With SCAN, we obtain for Al2In2P2SbAs (space group Pm, No. 6) (remark: doubtful: it includes the strain energy of another functional's geometry) an energy relative to the composition-weighted average of InAlPAs and InAlPSb in their Pm forms of -4.504 meV/atom.